DFT results

According to DFT (r2SCAN), Sc₃HfAl₈ (space group P3m1, No. 156) has a ρλ figure of merit along the worst transport axis of 31.5 ×10⁻¹⁶ Ω m².